DFT results

Formula & Symmetry & System & Theory & Remark & Result \\
\hline
Cr$_{2}$Mn$_{3}$ & I4/mmm, #139 & (112) surface plane & r2SCAN+rVV10 & - & γ$_{surf}$ 2.20 J/m² \\
Ba$_{5}$CuC$_{2}$O$_{2}$ & C2/m, #12 & - & r2SCAN & the magnetic order is undecided & maximum on-site magnetic moment 0.18 μB; saturation magnetic polarisation J$_{s}$ 0.00 T; Fermi-level spin polarization magnitude 0.00 %; FM stabilisation energy against the most favourable competing order -4 meV per magnetic atom \\
InZr$_{3}$N$_{5}$ & Pmma, #51 & - & r2SCAN & - & formation energy -1.36 eV per atom \\
FeSc$_{2}$RuTe$_{6}$ & R$\bar{3}$, #148 & - & r2SCAN+rVV10 & - & maximum on-site magnetic moment 3.15 μB; saturation magnetic polarisation J$_{s}$ 0.00 T; Fermi-level spin polarization magnitude 0.00 % \\
antiperovskite Fe$_{3}$RhN & Pm$\bar{3}$m, #221 & - & r2SCAN & - & ρ 8.36 g/cm3; decomposition energy (negative if stable) 42 meV per atom; cohesive energy 4.98 eV per atom; DOS(E$_{F}$) 0.61 per eV per atom \\
BeSiBN$_{3}$ & C222, #21 & - & HSE06 & - & theoretical bandgap 4.71 eV \\
KNi$_{2}$O$_{4}$ & P2$_{1}$/m, #11 & - & r2SCAN+U & the magnetic order is undecided & magnetic moment per atom 0.14 μB/atom \\
Te$_{2}$SO$_{7}$ & Pmn2$_{1}$, #31 & - & G0W0 from r2SCAN (with r2SCAN's spin-orbit coupling added) & - & theoretical lowest direct G₀W₀ quasiparticle gap including SOC 5.80 eV; theoretical energy difference between the lowest direct and fundamental quasiparticle gaps (G₀W₀ including spin–orbit coupling) 0.10 eV \\
Tl4Sb4TeS7 & P1 & - & vdW-DF-cx & - & atomic volume 27.1 Å3/atom \\
K$_{2}$BaSnTe$_{4}$ & I$\bar{4}$2m, #121 & - & HSE06 & - & theoretical minimum vertical gap between the valence and conduction bands 1.56 eV \\
Zr$_{3}$Ta$_{3}$Si$_{2}$B & P$\bar{6}$2m, #189 & (0001) surface plane & r2SCAN & - & γ$_{surf}$ 2.54 J/m² \\
Zr$_{2}$SnO$_{2}$ & I4/mmm, #139 & - & r2SCAN & - & ρ 6.93 g/cm3; decomposition energy (negative if stable) 136 meV per atom; cohesive energy 6.41 eV per atom; DOS(E$_{F}$) 0.43 per eV per atom \\
Fe$_{3}$MoO$_{6}$ & R3, #146 & - & DFT (HSE06) & - & HSE06 starting-point band gap for G0W0 1.58 eV \\
InYBa3Sb4 & P-1 & - & r2SCAN & - & formation energy -1.07 eV per atom \\
Zr$_{2}$Cr$_{3}$Si$_{5}$ & P4/mnc, #128 & - & r2SCAN & - & formation energy -0.44 eV per atom \\
Cs$_{2}$SrSnI$_{6}$ & Pmn2$_{1}$, #31 & - & r2SCAN & - & theoretical minimum vertical gap between the valence and conduction bands 2.76 eV \\
Co$_{3}$MnSe$_{4}$ & P4/nmm, #129 & - & r2SCAN+rVV10 & - & magnetic moment per atom 0.00 μB/atom \\
Cs4SiTe4 & P-43m & - & diffusion Monte Carlo on cohesion (with LDA's fixed nodes) & - & cohesive energy E$_{coh}$ from diffusion quantum Monte Carlo 2.93 eV per atom \\
(11-2) MoFeLa2O6 surface & P21/c & - & r2SCAN & - & γ$_{surf}$ 1.20 J/m² \\
TiFeAs$_{2}$ & P$\bar{3}$m1, #164 & - & r2SCAN & - & bulk modulus B 87 GPa \\
epsilon′-FeH & - & - & r2SCAN & - & formation energy 0.07 eV per atom \\
Pd6VHf & Fm-3m & double counting: fixed, bands: r2scan, kelvin: 600 & r2SCAN+DMFT at 600 K with a fixed double counting, paramagnetic & - & DMFT-calculated electronic gap of the paramagnet 0.0 eV; largest PM-state long-lived site magnetic moment along one axis calculated with DMFT 1.94 μB; largest unscreened (instantaneous) local moment along one axis within DMFT 2.51 μB \\
spinel Cu2GeO4 & I41/amd & - & a test of r2SCAN+U's magnetic order (no splitting calculated) & not an altermagnet & average altermagnetic splitting ⟨ΔE⟩ from HSE06 0.000 eV \\
Sn$_{3}$Si$_{3}$Bi & P1, #1 & - & r2SCAN & - & atomic volume 29.6 Å3/atom \\